Formula, Symmetry, System, Method, Calculated VBM–CBM gap [eV]
Sn₂Si₂CGe₃, Amm2, "+1.5% strain along [010], no Poisson relaxation", PBEsol, 0.00
Na₂S, P6₃/mmc, at a pressure of 4 GPa, GW (G₀W₀@PBE), 3.61